B2 LiAg / r2SCAN / scattering efficiency of the most intense Raman band 0 ×10⁻⁹ per cm per sr / total Raman efficiency S_tot 0 ×10⁻⁹ per cm per sr
L12 Pt3Sn [Pm-3m] / r2SCAN / scattering efficiency of the most intense Raman band 0 ×10⁻⁹ per cm per sr / total Raman efficiency S_tot 0 ×10⁻⁹ per cm per sr